1. Cs3NaHBr5 (space group P6_3/m): r2SCAN+rVV10 mass density 4.13 g cm⁻³, energy relative to competing phases -1 meV per atom, energy of cohesion 2.99 eV atom⁻¹
2. KHg (space group P-1): r2SCAN mass density 5.32 g cm⁻³, energy relative to competing phases -22 meV per atom, energy of cohesion 0.92 eV atom⁻¹, DOS at the Fermi level 0.37 per eV per atom [expt.: density = 5.47 g/cm³ (KHg type, triclinic)]
3. BaCu2S2 (space group P-3m1): r2SCAN+rVV10 mass density 5.52 g cm⁻³, energy relative to competing phases 90 meV per atom, energy of cohesion 4.38 eV atom⁻¹
4. niobium diphosphide (NbP2) (space group C2/m): r2SCAN mass density 5.33 g cm⁻³, energy relative to competing phases -26 meV per atom, energy of cohesion 5.17 eV atom⁻¹, DOS at the Fermi level 0.04 per eV per atom [expt.: density = 5.392 g/cm³ (X-ray)]
5. ScIrSi2 (space group Pnma): r2SCAN mass density 8.00 g cm⁻³, energy relative to competing phases 6 meV per atom, energy of cohesion 6.06 eV atom⁻¹, DOS at the Fermi level 0.15 per eV per atom
6. tetragonal cobalt monoselenide (space group P4/nmm): r2SCAN mass density 5.92 g cm⁻³, energy relative to competing phases 94 meV per atom, energy of cohesion 3.84 eV atom⁻¹, DOS at the Fermi level 0.78 per eV per atom [expt.: CoSe (P63/mmc): cohesive energy = 721 kJ/mol (heats of formation); CoSe (phase not stated): density = 7.65 g/cm³ (hexagonal)]
7. BaPd3In2 (space group P6/mmm): r2SCAN mass density 8.63 g cm⁻³, energy of cohesion 3.88 eV atom⁻¹, DOS at the Fermi level 0.26 per eV per atom
8. pyrite-type PdS2 (space group Pa-3): r2SCAN mass density 5.44 g cm⁻³, energy relative to competing phases 75 meV per atom, energy of cohesion 3.61 eV atom⁻¹, DOS at the Fermi level 0.61 per eV per atom [expt.: PdS2 (phase not stated): density = 4.92 g/cm³ (phase prepared at 63 kbar, 1450 C, pycnometry)]
9. YAl3O6 (space group C2/m): r2SCAN mass density 4.04 g cm⁻³, energy relative to competing phases 90 meV per atom, energy of cohesion 6.59 eV atom⁻¹
10. dipalladium silicide (Pd2Si) (space group P-62m): LDA mass density 9.83 g cm⁻³, DOS at the Fermi level 0.19 per eV per atom [expt.: density = 9.589 g/cm³ (Fe2P type, X-ray density)]
11. Ba2AsI (space group R-3m): r2SCAN+rVV10 mass density 4.80 g cm⁻³, energy relative to competing phases -69 meV per atom, energy of cohesion 4.00 eV atom⁻¹
12. gamma-manganese(IV) oxide (space group C2/m): r2SCAN mass density 5.01 g cm⁻³, energy relative to competing phases 7 meV per atom, energy of cohesion 4.97 eV atom⁻¹ [expt.: MnO2 (phase not stated): cohesive energy = 4.5 eV per atom; MnO2 (pyrolusite (beta, rutile type), P42/mnm): density = 5 g/cm³ (approximate value)]
13. Rb3YP2 (space group Ibam): r2SCAN mass density 2.98 g cm⁻³, energy relative to competing phases 8 meV per atom, energy of cohesion 2.99 eV atom⁻¹
14. In2O2(C4O4) (space group C2/m): r2SCAN+rVV10 mass density 4.29 g cm⁻³, energy relative to competing phases 365 meV per atom, energy of cohesion 5.39 eV atom⁻¹
15. NbI3Cl2 (space group Imm2): r2SCAN+rVV10 mass density 3.97 g cm⁻³, energy relative to competing phases 62 meV per atom, energy of cohesion 3.18 eV atom⁻¹
16. lanthanum triiodide (LaI3) (space group Cmcm): r2SCAN+D4 mass density 5.39 g cm⁻³, energy relative to competing phases -183 meV per atom [expt.: density = 5.6 g/cm³ (orthorhombic, 298 K)]
17. PtHgCd2 (space group I4/mmm): r2SCAN mass density 13.71 g cm⁻³, energy relative to competing phases 137 meV per atom, energy of cohesion 2.21 eV atom⁻¹, DOS at the Fermi level 0.31 per eV per atom
18. manganese(II) selenide (MnSe) (space group P6_3/mmc): r2SCAN+rVV10 mass density 5.69 g cm⁻³, energy relative to competing phases 14 meV per atom, energy of cohesion 4.00 eV atom⁻¹ [expt.: MnSe (cubic, Fm-3m): density = 5.45 g/cm³ (298 K); MnSe (α, Fm-3m): cohesive energy = 697.5 kJ/mol (298 K, mass spectrometry)]
19. RbInSn2F6 (space group Fm-3m): r2SCAN+rVV10 mass density 4.58 g cm⁻³, energy relative to competing phases 258 meV per atom, energy of cohesion 3.84 eV atom⁻¹
20. WO2Cl2·H2O (space group Pmn2_1): r2SCAN+rVV10 mass density 4.24 g cm⁻³, energy relative to competing phases 8 meV per atom, energy of cohesion 4.56 eV atom⁻¹
21. Fe2CoRh (space group Fm-3m): r2SCAN mass density 9.06 g cm⁻³, energy relative to competing phases 33 meV per atom, energy of cohesion 5.07 eV atom⁻¹, DOS at the Fermi level 0.63 per eV per atom
22. BaCu4Sb2 (space group R-3m): r2SCAN mass density 7.34 g cm⁻³, energy of cohesion 3.55 eV atom⁻¹, DOS at the Fermi level 0.341 per eV per atom
23. Y2Co2I (space group P6_3/mmc): r2SCAN+rVV10 mass density 6.03 g cm⁻³, energy relative to competing phases 13 meV per atom, energy of cohesion 4.60 eV atom⁻¹, DOS at the Fermi level 0.31 per eV per atom
24. Lu2AgAuO4 (space group P2/m): r2SCAN mass density 9.56 g cm⁻³, energy relative to competing phases 32 meV per atom, energy of cohesion 5.74 eV atom⁻¹
25. ScAl2CON (space group R-3m): r2SCAN mass density 3.51 g cm⁻³, energy relative to competing phases 24 meV per atom, energy of cohesion 6.22 eV atom⁻¹
26. CuIn2Se4 (space group I-4): r2SCAN+rVV10 mass density 5.61 g cm⁻³, energy relative to competing phases 52 meV per atom, energy of cohesion 3.39 eV atom⁻¹, DOS at the Fermi level 0.68 per eV per atom
27. V2OsSi2 (space group P4/mbm): r2SCAN mass density 8.98 g cm⁻³, energy relative to competing phases 138 meV per atom, energy of cohesion 5.79 eV atom⁻¹, DOS at the Fermi level 0.68 per eV per atom
28. rock-salt YbS (space group Fm-3m): r2SCAN+rVV10 mass density 8.08 g cm⁻³, energy relative to competing phases -509 meV per atom, energy of cohesion 5.17 eV atom⁻¹, DOS at the Fermi level 0.53 per eV per atom [expt.: density = 7.38 g/cm³, cohesive energy = 199.4 kcal/mol, or 4.323 eV per atom (mass spectrometry)]
29. Li2PdPt (space group P-6m2): PBE mass density 9.35 g cm⁻³, energy relative to competing phases 1 meV per atom, energy of cohesion 3.64 eV atom⁻¹, DOS at the Fermi level 0.32 per eV per atom
30. AcBi2O4Br (space group P4/mmm): r2SCAN mass density 8.50 g cm⁻³, energy of cohesion 4.68 eV atom⁻¹
31. KAg2SbS4 (space group I-42m): r2SCAN+rVV10 mass density 4.26 g cm⁻³, energy relative to competing phases 8 meV per atom, energy of cohesion 3.27 eV atom⁻¹
32. Hf3Tc3BeGe2 (space group P-62m): PBEsol mass density 11.80 g cm⁻³, DOS at the Fermi level 0.79 per eV per atom